{"compound": "tetragonal Sr2Se3", "space_group": "No. 109", "system": "1 GPa", "method": "DFT-HSE06", "lowest zone-center optical phonon frequency (negative if imaginary) [1/cm]": 16.89}
{"compound": "cubic LaYAuZn", "space_group": "No. 216", "method": "DFT-r2SCAN", "lowest zone-center optical phonon frequency (negative if imaginary) [1/cm]": 55.32}
{"compound": "cubic TaCr2Mn", "space_group": "No. 216", "method": "DFT-r2SCAN", "lowest zone-center optical phonon frequency (negative if imaginary) [1/cm]": 228.5}
{"compound": "LiMgTeI", "space_group": "P3m1", "method": "DFT-PBEsol", "lowest zone-center optical phonon frequency (negative if imaginary) [1/cm]": 36.80, "orientationally averaged electronic relative permittivity ε_r,∞": 5.169, "mean long-wavelength refractive index": 2.274, "birefringence n_∥ − n_⊥ relative to the optic axis": -0.036}
{"compound": "VP4", "space_group": "C2/c", "system": "-2.4% biaxial strain in the (100) plane", "method": "HISS", "lowest zone-center optical phonon frequency (negative if imaginary) [1/cm]": -115.5}
{"compound": "tetragonal RbCsS", "space_group": "No. 129", "method": "SevenNet-0+D3(BJ) (machine-learned potential)", "lowest zone-center optical phonon frequency (negative if imaginary) [1/cm]": 25.26}
{"compound": "chalcopyrite cadmium germanium arsenide", "system": "2 GPa", "method": "rev-vdW-DF2", "lowest zone-center optical phonon frequency (negative if imaginary) [1/cm]": 35.48}
{"compound": "NbCrN", "space_group": "P4/nmm", "system": "+2% uniaxial strain along [001]", "method": "DFT-r2SCAN", "lowest zone-center optical phonon frequency (negative if imaginary) [1/cm]": 139.3}
{"compound": "rhombohedral In7PAs6", "space_group": "No. 160", "system": "-1% uniaxial deformation along [11-20]", "method": "DFT-r2SCAN", "lowest zone-center optical phonon frequency (negative if imaginary) [1/cm]": 25.69}
{"compound": "monoclinic CuBi2CrO6", "space_group": "No. 12", "method": "PET-OMat-S (machine-learned potential)", "remark": "doubtful: it relaxed to a cell whose proportions differ from the given one's by over 8%", "lowest zone-center optical phonon frequency (negative if imaginary) [1/cm]": -80.40}
{"compound": "cubic TiMnCoGe", "space_group": "No. 216", "method": "DFT-PBEsol", "lowest zone-center optical phonon frequency (negative if imaginary) [1/cm]": 237.8}
{"compound": "cubic ScCo2Sn", "space_group": "No. 225", "system": "10 GPa", "method": "PET-OMat-S (machine-learned potential)", "lowest zone-center optical phonon frequency (negative if imaginary) [1/cm]": 204.7}
{"compound": "tetragonal LuTi2InC", "space_group": "No. 123", "system": "fixed ScTi2InC cell", "method": "DFT-HSE06", "lowest zone-center optical phonon frequency (negative if imaginary) [1/cm]": 120.0}
{"compound": "hexagonal NaAcSbH", "space_group": "No. 187", "system": "-1% uniaxial deformation along [0001]", "method": "DFT-PBEsol", "lowest zone-center optical phonon frequency (negative if imaginary) [1/cm]": 70.68}
{"compound": "β-gallium(II) sulfide", "method": "rVV10", "lowest zone-center optical phonon frequency (negative if imaginary) [1/cm]": 24.02}
{"compound": "trigonal HfNb2C3", "space_group": "No. 164", "method": "MACE-MPA-0 (machine-learned potential)", "lowest zone-center optical phonon frequency (negative if imaginary) [1/cm]": 79.52}